LiSAF (LiSAF); HSEsol; elastic constant C33: 108 GPa; elastic constant C44: 46.7 GPa; elastic constant C66: 33.2 GPa